DFT results

ordered Sr3Sb0.5P1.5 in P21/m was studied in HSE06, where its calculated band gap equals 1.3 eV.